Calculated properties

Ba₆Ni₅O₁₅ (space group R32, rhombohedral), neutral vacant Ni site (VNi) (site 2 of 3), 26-atom cell by PBEsol+DMFT → highest long-lived on-site d-electron moment in the paramagnetic (PM) phase 0.049 μ_B, highest instantaneous on-site magnetic moment of the d electrons 1.148 μ_B
Mg₄TeS₃ (space group Amm2, orthorhombic) by SOGGA → E_form -1.13 eV per atom
Ag₂BrCl₃ (space group Pm, monoclinic), 2D sheet, 2 layers by r2SCAN+D3(BJ) → energy of cleavage 0.26 J m⁻²
Sn₃Ge₆Si (space group Cm, monoclinic), substitutional Pb impurity at the Sn site (PbSn) (site 1 of 3), 1 in 9 by rSCAN (remark: doubtful: it includes the strain energy of another functional's geometry) → ΔE_sub 0.59 eV
(100) SrCoNiP₂ surface (space group I4̄m2, tetragonal), 3.8 Å film by HSEsol (remark: doubtful: it includes the strain energy of another functional's geometry) → surface formation energy 1.11 J m⁻²
Pt2Ni2Cu5Al (space group C2), Mn substituting for Cu (next to 2 Al, 6 Cu, 2 Ni and 2 Pt), 1 in 15 by r2SCAN+rVV10 → density of states N(E) averaged over approximately EF ± 0.4 eV 0.487 states/eV per atom, spin polarisation in the vicinity of the Fermi level -12.76 %, total magnetic moment per cell 6.372 μ_B, largest local spin magnetic moment μ_spin 3.870 μ_B
PdCu₄In (space group F4̄3m, cubic), neutral antisite Pd on the In sublattice (PdIn), 24-atom cell by rev-vdW-DF2 → density of states N(E) averaged over approximately EF ± 0.4 eV 0.388 states/eV per atom
CaLaY2C8 (space group Imma) by DFT (r2SCAN) → E_form -0.36 eV per atom
TlMo₂O₂Cl₇ (space group P1̄, triclinic) by DFT (PBEsol) (remark: doubtful: the result may have an error that comes from the set-up or the analysis) → largest local spin magnetic moment μ_spin 0.425 μ_B
W2SeTe3 (space group P21/m) by GW (G0W0 from PBEsol) → calculated lowest direct bandgap 1.165 eV
Hf₄Cr₃C₂N₅ (space group R3m, rhombohedral), substitutional S impurity at the N site (SN) (site 1 of 5), 20% S by DFT (PBEsol) → density of states N(E) averaged over approximately EF ± 0.4 eV 0.466 states/eV per atom, spin polarisation in the vicinity of the Fermi level 12.76 %, total magnetic moment per cell 5.261 μ_B, largest local spin magnetic moment μ_spin 1.774 μ_B
dihafnium sulfide (Hf₂S) (space group P6₃/mmc, hexagonal) by r2SCAN-L → density of states N(E) averaged over approximately EF ± 0.4 eV 0.456 states/eV per atom